Task: estimate the vdW-DF-cx result for Hf3GeO8 [Pmmm, no. 47].
Answer: enthalpy of formation -3.3 eV per atom

Q: What does r²SCAN+SOC give for Rh3In [Pm-3m, no. 221] (lattice parameters set to Pt3In values)?
A: The D(E) averaged from about 0.2 eV below to about 0.2 eV above E_F is 1.143 states/eV per atom and the Fermi-surface average of v_F is 2.816 10⁵ m/s.